Calculated properties

Within DFT-PBEsol, a La atom occupying a Ce lattice site (La$_{\mathrm{Ce}}$) in CeCsCuS$_3$ (Cmcm, orthorhombic) (sublattice concentration 1/6) is found to have a ΔE$_{sub}$ of 0.8 eV.

Within MACE-MPA-0 (machine-learned potential), a neutral vacancy on the Ge sublattice (V$_{\mathrm{Ge}}$) (site 9 of 9) in Ge$_9$Sn$_7$ (P3m1, trigonal) (supercell of 48 atoms, under germanium-rich conditions) is found to have a formation enthalpy of 1.2 eV.

Within hybrid DFT (HSE06), the (11-20) surface plane of Sn$_7$Ti$_{10}$ (P-31m, trigonal) (8.1-Å-thick slab) (remark: doubtful: it includes the strain energy of another functional's geometry) is found to have a surface formation energy of 1.7 J/m².

The (010) surface plane of CoNi$_3$Pt$_2$ (Cm, monoclinic) (3.9-Å-thick slab) was studied in hybrid DFT (HSE06), where its work function φ equals 4.6 eV.

A Li atom occupying a Pd lattice site (Li$_{\mathrm{Pd}}$) in AgCaPdZn (R3m, rhombohedral) (sublattice concentration 1/8) was studied in DFT (r2SCAN), where its cell parameter a equals 4.444 Å, its lattice parameter c equals 14.60 Å, its average nearest-neighbor distance at the 10-coordinate dopant site equals 2.925 Å and its atomic volume change ΔΩ/Ω$_0$ equals 0.365 %.

A Mo atom occupying a Ta lattice site (Mo$_{\mathrm{Ta}}$) in CHf$_2$N$_3$Ta$_2$ (P-3m1, trigonal) (sublattice concentration 1/8) was studied in DFT (r2SCAN), where its electronic density of states near the Fermi level (within about 0.4 eV) equals 0.292 states/eV per atom.

A Mg atom occupying a Cu lattice site (Mg$_{\mathrm{Cu}}$) in Cu$_2$Se$_3$SiTeZn (Cm, monoclinic) (sublattice concentration 1/8) was studied in DFT (r2SCAN) (remark: doubtful), where its ΔE$_{sub}$ equals -0.7 eV.

The (10-11) surface plane of AuPd$_2$Sn$_4$ (R-3m, rhombohedral) (11.2-Å-thick slab) was studied in DFT (r2SCAN), where its average nearest-neighbor distance equals 2.724 Å, its slab thickness between the outermost nuclei equals 9.619 Å and its shortest interatomic distance equals 2.671 Å.

Within evGW0@r2SCAN, Mg$_3$Te$_4$Zn (Cm, monoclinic) is found to have a computed electronic band gap of 3.2 eV.

Within DFT (r2SCAN), a neutral Cu vacancy (site 1 of 2) in Ti2IrPtCu2Al2 (P-4m2) (32-atom cell) is found to have a mean radial shift ⟨Δr⟩ of the defect's first neighbours (negative if inward) of -0.064 Å and a maximum change in position of a host atom of 0.121 Å.

Within PET-OMat-S (machine-learned potential), HgISbTe (Cm, monoclinic) (remark: without LO-TO splitting) is found to have a highest phonon wavenumber at q = 0 (without LO–TO splitting) of 169 cm⁻¹.

Within DFT-PBEsol, the (001) surface of In2Al (C2/c) (6.7 Å film) is found to have a surface formation energy of 0.6 J/m².